Relaxed structures from a DFT study of the ligand transfer F* + HI → I* + HF, which hands I to a top Sc atom (originally bonded to 5 F) on ScF3(100) at its fivefold site

They can include metastable forms and reference structures, such as a clean host or a free molecule. Learned potentials proposed many of the starting structures, and made any amorphous part.

A slab (F90HISc30), relaxed in r2SCAN+rVV10 with the first 35 atoms held:
122
Lattice="12.7155 0 0 0 12.7155 0 0 0 27.5" pbc="T T F"
F 8.837 1.39 6.002
F 1.21 3.934 6.002
F 6.298 6.477 6
F 11.379 9.02 6.001
F 3.749 11.561 6.002
Sc 8.912 1.263 7.825
Sc 1.282 3.806 7.824
Sc 6.368 6.349 7.822
Sc 11.455 8.892 7.823
Sc 3.825 11.435 7.824
F 10.866 0.598 7.906
F 0.639 1.844 7.917
F 3.237 3.141 7.907
F 5.725 4.387 7.915
F 8.323 5.684 7.906
F 10.812 6.931 7.918
F 0.694 8.227 7.902
F 3.183 9.474 7.919
F 5.78 10.771 7.904
F 8.268 12.017 7.918
F 4.487 0.663 8.087
F 6.963 1.904 8.101
F 9.573 3.205 8.089
F 12.049 4.447 8.099
F 1.943 5.748 8.091
F 4.419 6.989 8.096
F 7.029 8.292 8.088
F 9.506 9.533 8.1
F 12.117 10.835 8.087
F 1.877 12.076 8.102
Sc 0.005 0.001 8.293
Sc 5.091 2.544 8.293
Sc 10.177 5.087 8.293
Sc 2.548 7.63 8.292
Sc 7.634 10.173 8.293
F 8.952 1.149 10.015
F 1.323 3.696 9.969
F 6.42 6.21 9.973
F 11.523 8.778 9.97
F 3.906 11.305 9.972
F 12.656 0.139 10.205
F 5.047 2.701 10.206
F 10.096 5.224 10.208
F 2.466 7.779 10.207
F 7.545 10.358 10.199
Sc 1.274 3.807 11.924
Sc 6.364 6.347 11.925
F 6.995 8.268 11.897
Sc 11.455 8.891 11.922
Sc 3.824 11.438 11.922
F 4.459 0.634 11.966
Sc 8.91 1.261 12.003
F 6.982 1.891 12.049
F 9.539 3.187 12.013
F 12.074 4.441 12.001
F 1.903 5.731 11.986
F 4.447 6.979 11.986
F 9.529 9.522 11.969
F 12.089 10.802 11.985
F 1.915 12.064 11.965
F 3.177 3.188 12.139
F 10.823 0.62 12.202
F 0.653 1.905 12.212
F 8.263 5.732 12.217
F 10.822 6.996 12.183
F 0.636 8.269 12.23
F 3.197 9.536 12.21
Sc 7.633 10.155 12.218
F 5.726 10.798 12.225
Sc 5.087 2.536 12.267
F 5.738 4.456 12.252
Sc 10.177 5.077 12.274
Sc 2.551 7.621 12.267
F 8.275 12.051 12.256
Sc 0.013 12.704 12.267
F 8.881 1.395 14.027
F 1.243 3.96 13.99
F 6.314 6.612 13.995
F 11.329 9.046 13.991
F 3.769 11.6 13.994
F 4.987 2.424 14.21
F 10.258 5.029 14.227
F 2.638 7.503 14.221
F 7.635 9.848 14.192
F 0.15 12.523 14.207
F 8.248 12.01 15.794
F 10.804 0.592 15.93
Sc 1.277 3.815 15.908
Sc 6.364 6.375 15.902
Sc 11.449 8.899 15.901
Sc 3.804 11.46 15.908
Sc 8.903 1.245 16.033
F 6.998 1.882 16.034
F 5.737 4.51 16.032
F 0.605 8.268 16.047
F 0.664 1.933 16.054
F 8.232 5.761 16.094
F 10.836 7.036 16.141
F 3.228 9.568 16.092
F 5.7 10.774 16.148
F 9.542 3.133 16.217
F 3.131 3.175 16.188
Sc 7.637 10.158 16.185
F 4.46 0.562 16.326
Sc 5.106 2.541 16.347
F 12.145 4.43 16.298
F 1.918 5.668 16.274
F 4.521 6.99 16.307
F 9.553 9.495 16.286
F 12.061 10.731 16.314
F 1.961 12.031 16.288
Sc 12.702 12.712 16.344
Sc 10.178 5.065 16.372
Sc 2.552 7.625 16.359
F 6.993 8.236 16.42
F 12.669 0.154 18.163
F 5.154 2.708 18.167
F 10.085 5.214 18.192
F 2.455 7.786 18.179
F 7.73 10.645 18.173
H 8.1 11.611 18.481
I 8.789 0.724 18.875

A slab (F90HISc30), relaxed in r2SCAN+rVV10 with the first 35 atoms held:
122
Lattice="12.7155 0 0 0 12.7155 0 0 0 27.5" pbc="T T F"
F 8.837 1.39 6.002
F 1.21 3.934 6.002
F 6.298 6.477 6
F 11.379 9.02 6.001
F 3.749 11.561 6.002
Sc 8.912 1.263 7.825
Sc 1.282 3.806 7.824
Sc 6.368 6.349 7.822
Sc 11.455 8.892 7.823
Sc 3.825 11.435 7.824
F 10.866 0.598 7.906
F 0.639 1.844 7.917
F 3.237 3.141 7.907
F 5.725 4.387 7.915
F 8.323 5.684 7.906
F 10.812 6.931 7.918
F 0.694 8.227 7.902
F 3.183 9.474 7.919
F 5.78 10.771 7.904
F 8.268 12.017 7.918
F 4.487 0.663 8.087
F 6.963 1.904 8.101
F 9.573 3.205 8.089
F 12.049 4.447 8.099
F 1.943 5.748 8.091
F 4.419 6.989 8.096
F 7.029 8.292 8.088
F 9.506 9.533 8.1
F 12.117 10.835 8.087
F 1.877 12.076 8.102
Sc 0.005 0.001 8.293
Sc 5.091 2.544 8.293
Sc 10.177 5.087 8.293
Sc 2.548 7.63 8.292
Sc 7.634 10.173 8.293
F 8.93 1.187 10.013
F 1.299 3.709 9.976
F 6.41 6.221 9.973
F 11.525 8.801 9.969
F 3.884 11.324 9.974
F 12.68 0.129 10.208
F 5.081 2.683 10.205
F 10.123 5.195 10.209
F 2.481 7.766 10.209
F 7.55 10.299 10.204
Sc 1.271 3.808 11.932
Sc 6.359 6.352 11.925
Sc 11.449 8.899 11.923
Sc 3.821 11.434 11.927
F 4.431 0.651 11.988
Sc 8.911 1.263 12.003
F 1.868 5.737 12.011
F 4.432 6.95 12.006
F 6.956 8.27 11.975
F 9.523 9.501 11.996
F 12.063 10.819 12.015
F 1.903 12.045 12.003
F 6.966 1.877 12.127
F 3.19 3.213 12.069
F 9.504 3.203 12.051
F 12.071 4.41 12.079
F 10.851 6.989 12.137
F 10.835 0.659 12.155
F 0.683 1.9 12.217
Sc 5.08 2.542 12.231
F 5.756 4.437 12.223
F 8.266 5.757 12.183
F 0.647 8.299 12.203
F 3.219 9.529 12.218
F 5.725 10.833 12.199
F 8.292 12.057 12.195
Sc 10.172 5.089 12.274
Sc 2.543 7.623 12.272
Sc 7.631 10.161 12.268
Sc 0.009 12.709 12.277
F 8.935 1.327 14.025
F 1.372 3.897 14.016
F 6.297 6.466 14.002
F 11.372 8.995 13.993
F 3.765 11.617 13.996
F 4.846 2.52 14.215
F 10.239 5.131 14.221
F 2.607 7.501 14.227
F 7.634 9.963 14.209
F 0.082 12.586 14.23
F 6.945 1.926 15.844
Sc 1.289 3.806 15.935
Sc 6.36 6.378 15.918
Sc 11.436 8.898 15.912
Sc 3.803 11.447 15.907
F 8.249 12.077 15.929
Sc 8.891 1.267 16.035
F 9.542 3.169 16.046
F 10.784 0.62 16.112
F 0.699 1.927 16.099
F 0.597 8.247 16.099
F 3.196 9.571 16.08
F 5.663 10.823 16.138
Sc 5.094 2.533 16.214
F 12.159 4.422 16.23
F 5.698 4.474 16.184
F 8.205 5.714 16.166
F 10.83 7.034 16.2
F 9.581 9.507 16.248
F 4.431 0.615 16.31
F 1.932 5.65 16.291
F 4.497 6.953 16.283
F 6.968 8.209 16.291
F 12.088 10.732 16.305
F 1.965 12.053 16.291
F 3.164 3.175 16.409
Sc 10.176 5.067 16.363
Sc 2.541 7.624 16.366
Sc 7.634 10.189 16.35
Sc 12.702 12.705 16.382
F 0.001 0.135 18.204
F 5.6 2.424 18.201
F 10.147 5.085 18.191
F 2.504 7.76 18.19
F 7.597 10.295 18.173
H 6.572 2.063 18.493
I 8.414 1.372 18.875

A slab (F89ISc30), relaxed in r2SCAN+rVV10 with the first 35 atoms held:
120
Lattice="12.7155 0 0 0 12.7155 0 0 0 27.5" pbc="T T F"
F 8.837 1.39 6.002
F 1.21 3.934 6.002
F 6.298 6.477 6
F 11.379 9.02 6.001
F 3.749 11.561 6.002
Sc 8.912 1.263 7.825
Sc 1.282 3.806 7.824
Sc 6.368 6.349 7.822
Sc 11.455 8.892 7.823
Sc 3.825 11.435 7.824
F 10.866 0.598 7.906
F 0.639 1.844 7.917
F 3.237 3.141 7.907
F 5.725 4.387 7.915
F 8.323 5.684 7.906
F 10.812 6.931 7.918
F 0.694 8.227 7.902
F 3.183 9.474 7.919
F 5.78 10.771 7.904
F 8.268 12.017 7.918
F 4.487 0.663 8.087
F 6.963 1.904 8.101
F 9.573 3.205 8.089
F 12.049 4.447 8.099
F 1.943 5.748 8.091
F 4.419 6.989 8.096
F 7.029 8.292 8.088
F 9.506 9.533 8.1
F 12.117 10.835 8.087
F 1.877 12.076 8.102
Sc 0.005 0.001 8.293
Sc 5.091 2.544 8.293
Sc 10.177 5.087 8.293
Sc 2.548 7.63 8.292
Sc 7.634 10.173 8.293
F 8.951 1.136 9.996
F 1.324 3.7 9.974
F 6.414 6.201 9.974
F 11.516 8.77 9.975
F 3.903 11.319 9.976
F 12.653 0.129 10.207
F 5.043 2.699 10.207
F 10.112 5.252 10.206
F 2.473 7.767 10.209
F 7.553 10.372 10.198
F 7.003 8.274 11.841
F 9.55 3.186 11.921
Sc 1.275 3.804 11.929
Sc 6.37 6.36 11.926
Sc 11.453 8.882 11.927
Sc 3.825 11.443 11.928
F 4.464 0.641 11.991
Sc 8.911 1.264 11.972
F 6.986 1.899 12.039
F 12.08 4.45 12.017
F 1.915 5.724 12.01
F 4.453 6.99 12.004
F 9.536 9.535 11.983
F 12.098 10.792 11.997
F 1.915 12.075 11.981
F 10.813 0.607 12.198
F 0.641 1.903 12.206
F 3.177 3.179 12.151
F 8.262 5.725 12.216
F 10.814 6.987 12.213
F 0.635 8.255 12.219
F 3.191 9.542 12.201
Sc 7.634 10.158 12.22
F 5.726 10.803 12.227
F 8.271 12.064 12.246
Sc 5.092 2.548 12.267
F 5.735 4.469 12.25
Sc 10.173 5.066 12.269
Sc 2.554 7.623 12.27
Sc 0.009 12.699 12.268
F 8.925 1.535 13.993
F 1.243 3.929 13.999
F 6.347 6.649 13.999
F 11.35 9.015 13.997
F 3.762 11.593 14.002
F 5.029 2.466 14.217
F 10.212 4.925 14.226
F 2.634 7.527 14.226
F 7.589 9.715 14.16
F 0.111 12.538 14.214
F 8.244 11.991 15.185
Sc 8.853 1.119 15.926
Sc 1.27 3.799 15.916
Sc 6.394 6.458 15.913
Sc 11.434 8.844 15.906
Sc 3.813 11.479 15.917
F 10.761 0.527 15.993
F 6.997 1.839 16.076
F 0.655 1.911 16.078
F 5.757 4.569 16.051
F 8.236 5.764 16.113
F 10.819 6.972 16.13
F 0.597 8.235 16.074
F 3.229 9.586 16.13
Sc 7.683 10.285 16.105
F 5.718 10.81 16.12
F 3.134 3.182 16.204
F 9.547 9.492 16.235
F 4.444 0.6 16.309
Sc 5.117 2.587 16.348
F 9.501 3.008 16.309
F 12.125 4.386 16.291
F 1.912 5.661 16.26
F 4.535 7.029 16.301
F 12.065 10.687 16.302
F 1.957 12.032 16.29
Sc 10.144 4.973 16.37
Sc 2.555 7.627 16.364
F 7.02 8.331 16.444
Sc 12.693 12.675 16.351
F 12.634 0.116 18.171
F 5.198 2.727 18.168
F 10.077 5.149 18.188
F 2.466 7.75 18.187
I 8.247 12.058 18.326

A slab (F90HISc30), relaxed in r2SCAN+rVV10 with the first 35 atoms held:
122
Lattice="12.7155 0 0 0 12.7155 0 0 0 27.5" pbc="T T F"
F 8.837 1.39 6.002
F 1.21 3.934 6.002
F 6.298 6.477 6
F 11.379 9.02 6.001
F 3.749 11.561 6.002
Sc 8.912 1.263 7.825
Sc 1.282 3.806 7.824
Sc 6.368 6.349 7.822
Sc 11.455 8.892 7.823
Sc 3.825 11.435 7.824
F 10.866 0.598 7.906
F 0.639 1.844 7.917
F 3.237 3.141 7.907
F 5.725 4.387 7.915
F 8.323 5.684 7.906
F 10.812 6.931 7.918
F 0.694 8.227 7.902
F 3.183 9.474 7.919
F 5.78 10.771 7.904
F 8.268 12.017 7.918
F 4.487 0.663 8.087
F 6.963 1.904 8.101
F 9.573 3.205 8.089
F 12.049 4.447 8.099
F 1.943 5.748 8.091
F 4.419 6.989 8.096
F 7.029 8.292 8.088
F 9.506 9.533 8.1
F 12.117 10.835 8.087
F 1.877 12.076 8.102
Sc 0.005 0.001 8.293
Sc 5.091 2.544 8.293
Sc 10.177 5.087 8.293
Sc 2.548 7.63 8.292
Sc 7.634 10.173 8.293
F 8.957 1.139 9.994
F 1.359 3.691 9.974
F 6.433 6.206 10.006
F 11.526 8.768 9.974
F 3.897 11.311 9.973
F 12.651 0.127 10.208
F 5.014 2.712 10.205
F 10.063 5.284 10.198
F 2.457 7.766 10.208
F 7.552 10.384 10.193
F 9.541 3.193 11.914
Sc 1.272 3.809 11.927
F 12.073 4.445 11.887
F 7.011 8.276 11.851
Sc 11.46 8.884 11.925
Sc 3.828 11.443 11.925
F 4.447 0.644 11.954
Sc 8.906 1.265 11.969
F 6.98 1.887 12.017
F 1.903 5.726 12.027
Sc 6.373 6.36 11.984
F 4.445 6.979 11.975
F 9.545 9.534 11.961
F 12.092 10.796 12.013
F 1.911 12.067 11.989
F 10.815 0.623 12.201
F 0.649 1.905 12.206
F 3.168 3.195 12.21
Sc 10.182 5.068 12.226
F 10.827 6.983 12.212
F 0.641 8.265 12.224
F 3.2 9.541 12.202
Sc 7.639 10.157 12.208
F 5.732 10.813 12.224
F 8.283 12.066 12.243
Sc 5.087 2.545 12.261
F 5.745 4.453 12.263
F 8.281 5.722 12.285
Sc 2.562 7.624 12.269
Sc 0.008 12.704 12.268
F 8.911 1.554 13.993
F 1.093 3.963 14.003
F 6.272 6.665 14.021
F 11.342 8.991 14
F 3.771 11.604 13.998
F 7.644 9.743 14.144
F 5.036 2.369 14.201
F 10.457 4.847 14.184
F 2.635 7.534 14.226
F 0.095 12.561 14.217
F 8.259 12.006 15.182
F 8.332 5.735 15.566
Sc 8.836 1.114 15.922
Sc 1.223 3.821 15.916
F 5.762 4.515 15.927
Sc 11.456 8.846 15.906
Sc 3.822 11.484 15.912
F 10.752 0.544 16.022
Sc 6.442 6.41 15.99
F 0.602 1.94 16.093
F 7 1.862 16.12
F 3.087 3.186 16.111
F 0.61 8.234 16.068
F 3.241 9.592 16.147
Sc 7.693 10.274 16.09
F 5.733 10.826 16.093
Sc 10.111 4.985 16.19
F 10.836 6.949 16.174
F 4.44 0.599 16.329
Sc 5.091 2.598 16.317
F 9.523 3.041 16.272
F 1.88 5.669 16.252
F 4.55 7.002 16.302
F 9.574 9.492 16.252
F 12.075 10.69 16.288
F 1.957 12.047 16.264
Sc 12.693 12.683 16.349
Sc 2.594 7.621 16.36
F 7.051 8.357 16.367
F 12.073 4.417 16.455
F 7.149 6.029 17.917
F 9.341 5.312 17.98
H 8.144 5.695 18.017
F 5.091 2.782 18.136
F 12.66 0.108 18.172
F 2.439 7.736 18.18
I 8.227 12.065 18.322

A slab (F90HISc30), relaxed in r2SCAN+rVV10 with the first 35 atoms held:
122
Lattice="12.7155 0 0 0 12.7155 0 0 0 27.5" pbc="T T F"
F 8.837 1.39 6.002
F 1.21 3.934 6.002
F 6.298 6.477 6
F 11.379 9.02 6.001
F 3.749 11.561 6.002
Sc 8.912 1.263 7.825
Sc 1.282 3.806 7.824
Sc 6.368 6.349 7.822
Sc 11.455 8.892 7.823
Sc 3.825 11.435 7.824
F 10.866 0.598 7.906
F 0.639 1.844 7.917
F 3.237 3.141 7.907
F 5.725 4.387 7.915
F 8.323 5.684 7.906
F 10.812 6.931 7.918
F 0.694 8.227 7.902
F 3.183 9.474 7.919
F 5.78 10.771 7.904
F 8.268 12.017 7.918
F 4.487 0.663 8.087
F 6.963 1.904 8.101
F 9.573 3.205 8.089
F 12.049 4.447 8.099
F 1.943 5.748 8.091
F 4.419 6.989 8.096
F 7.029 8.292 8.088
F 9.506 9.533 8.1
F 12.117 10.835 8.087
F 1.877 12.076 8.102
Sc 0.005 0.001 8.293
Sc 5.091 2.544 8.293
Sc 10.177 5.087 8.293
Sc 2.548 7.63 8.292
Sc 7.634 10.173 8.293
F 9 1.158 10.009
F 1.342 3.686 9.974
F 6.43 6.252 9.97
F 11.558 8.787 9.972
F 3.929 11.328 9.997
F 12.575 0.16 10.199
F 4.999 2.665 10.205
F 10.098 5.212 10.208
F 2.445 7.767 10.207
F 7.493 10.337 10.196
F 9.526 9.535 11.84
F 1.901 12.08 11.827
Sc 1.288 3.808 11.927
Sc 6.359 6.35 11.924
Sc 11.439 8.901 11.921
Sc 8.922 1.263 11.988
F 7.003 1.905 11.965
F 12.086 4.449 12.001
F 1.909 5.724 11.984
F 4.441 6.988 11.997
F 6.989 8.269 11.99
F 12.085 10.812 12.029
Sc 3.817 11.439 11.971
F 4.475 0.634 12.058
F 9.563 3.182 12.056
F 0.651 1.908 12.202
F 3.186 3.174 12.207
F 5.734 4.456 12.154
F 8.264 5.727 12.207
F 10.817 7.004 12.169
F 3.191 9.527 12.198
Sc 7.638 10.165 12.215
F 8.284 12.062 12.206
Sc 0.031 12.708 12.226
F 10.833 0.623 12.278
Sc 5.11 2.536 12.266
Sc 10.183 5.086 12.269
Sc 2.538 7.626 12.266
F 0.618 8.276 12.253
F 5.728 10.799 12.267
F 8.771 1.366 14.024
F 1.221 3.938 13.999
F 6.274 6.475 14
F 11.213 9.065 14
F 3.52 11.604 13.998
F 5.224 2.539 14.215
F 10.272 5.079 14.222
F 2.567 7.46 14.216
F 7.982 9.883 14.154
F 0.346 12.52 14.178
F 5.754 10.759 15.184
F 10.928 0.601 15.571
Sc 1.318 3.829 15.912
Sc 6.334 6.363 15.916
Sc 11.336 8.944 15.913
Sc 3.934 11.407 15.925
Sc 9.017 1.239 15.989
F 3.203 9.551 15.988
F 8.296 12.036 16.012
F 4.496 0.593 16.062
F 9.608 3.138 16.131
F 3.188 3.197 16.097
F 8.22 5.753 16.125
F 0.507 8.301 16.061
Sc 7.488 10.209 16.086
F 0.729 1.916 16.161
F 5.769 4.495 16.199
F 10.768 7.074 16.169
Sc 0.074 12.698 16.185
F 7.127 1.86 16.299
F 12.163 4.424 16.273
F 1.905 5.677 16.303
F 4.481 6.987 16.287
Sc 2.499 7.663 16.34
F 6.986 8.244 16.255
F 12.061 10.781 16.259
Sc 5.166 2.507 16.352
Sc 10.184 5.081 16.355
F 9.469 9.57 16.44
F 2.002 12.037 16.419
F 9.758 0.887 17.909
F 11.984 0.284 17.972
H 10.781 0.614 18.001
F 4.997 2.521 18.174
F 10.123 5.146 18.184
F 2.397 7.84 18.158
I 5.722 10.851 18.311

A slab (F89ISc30), relaxed in r2SCAN+rVV10 with the first 35 atoms held:
120
Lattice="12.7155 0 0 0 12.7155 0 0 0 27.5" pbc="T T F"
F 8.837 1.39 6.002
F 1.21 3.934 6.002
F 6.298 6.477 6
F 11.379 9.02 6.001
F 3.749 11.561 6.002
Sc 8.912 1.263 7.825
Sc 1.282 3.806 7.824
Sc 6.368 6.349 7.822
Sc 11.455 8.892 7.823
Sc 3.825 11.435 7.824
F 10.866 0.598 7.906
F 0.639 1.844 7.917
F 3.237 3.141 7.907
F 5.725 4.387 7.915
F 8.323 5.684 7.906
F 10.812 6.931 7.918
F 0.694 8.227 7.902
F 3.183 9.474 7.919
F 5.78 10.771 7.904
F 8.268 12.017 7.918
F 4.487 0.663 8.087
F 6.963 1.904 8.101
F 9.573 3.205 8.089
F 12.049 4.447 8.099
F 1.943 5.748 8.091
F 4.419 6.989 8.096
F 7.029 8.292 8.088
F 9.506 9.533 8.1
F 12.117 10.835 8.087
F 1.877 12.076 8.102
Sc 0.005 0.001 8.293
Sc 5.091 2.544 8.293
Sc 10.177 5.087 8.293
Sc 2.548 7.63 8.292
Sc 7.634 10.173 8.293
F 8.985 1.152 9.979
F 1.337 3.686 9.974
F 6.436 6.258 9.972
F 11.556 8.773 9.975
F 3.912 11.329 9.996
F 12.612 0.14 10.206
F 5.017 2.668 10.206
F 10.101 5.215 10.21
F 2.445 7.773 10.206
F 7.502 10.331 10.198
F 9.53 9.536 11.833
Sc 8.924 1.265 11.932
Sc 1.284 3.807 11.929
Sc 6.359 6.35 11.925
Sc 11.444 8.9 11.926
F 1.904 12.079 11.913
F 4.484 0.633 12.032
F 7.011 1.906 11.994
F 9.552 3.18 12.027
F 12.079 4.447 12.011
F 1.909 5.723 11.966
F 4.444 6.988 11.985
F 6.999 8.269 12.026
F 12.087 10.808 12.027
Sc 3.824 11.435 11.972
F 10.819 0.629 12.223
F 0.647 1.911 12.206
F 3.185 3.173 12.204
F 5.737 4.453 12.157
F 8.263 5.726 12.206
F 10.815 7 12.199
F 3.194 9.523 12.2
Sc 7.647 10.167 12.222
F 8.279 12.078 12.197
Sc 5.104 2.534 12.266
Sc 10.18 5.086 12.274
Sc 2.539 7.621 12.265
F 0.62 8.27 12.26
F 5.738 10.795 12.254
Sc 0.026 12.707 12.269
F 8.854 1.364 14.007
F 1.227 3.964 13.995
F 6.265 6.462 13.998
F 11.209 9.07 14
F 3.599 11.599 13.992
F 5.217 2.512 14.215
F 10.22 5.004 14.232
F 2.585 7.434 14.211
F 8.042 9.962 14.162
F 0.123 12.589 14.224
F 5.818 10.786 15.186
Sc 8.964 1.264 15.919
Sc 1.295 3.824 15.91
Sc 6.329 6.356 15.914
Sc 11.354 8.946 15.914
Sc 3.971 11.385 15.925
F 0.52 8.286 16.037
F 3.266 9.514 15.962
F 4.538 0.573 16.107
F 10.828 0.615 16.116
F 0.701 1.938 16.12
F 3.171 3.186 16.1
F 8.211 5.741 16.146
F 10.764 7.066 16.145
Sc 7.518 10.203 16.106
F 8.31 12.075 16.149
F 5.764 4.482 16.16
F 6.998 8.244 16.202
F 7.107 1.866 16.293
F 9.568 3.117 16.262
F 12.139 4.436 16.259
F 1.902 5.669 16.315
F 4.487 6.965 16.312
Sc 2.504 7.652 16.338
F 12.048 10.761 16.274
F 2.071 11.999 16.313
Sc 5.126 2.511 16.356
Sc 10.178 5.092 16.374
Sc 0.119 12.683 16.367
F 9.476 9.559 16.45
F 12.709 0.094 18.186
F 5.035 2.57 18.181
F 10.127 5.184 18.199
F 2.393 7.847 18.151
I 5.744 10.769 18.327
